With PBE, we obtain for NaLiGe4N6 (Cm) (remark: doubtful: it includes the strain energy of another functional's geometry) an energy of mixing from LiGe2N3 and NaGe2N3 in the Cmc21 structure of 9.308 meV/atom.
Calculations on NaLi3Ge8N12 (Cm) with PBEsol0 (remark: doubtful: it includes the strain energy of another functional's geometry) yield an energy of mixing from LiGe2N3 and NaGe2N3 in the Cmc21 structure of 11.71 meV/atom.